First-principles data

According to r2SCAN with HSE06 band edges, the VN/diamond(111) interface (remark: this method failed its lab check) has an n-type Schottky barrier height of 4.29 eV and a p-type Schottky barrier height of 1.00 eV.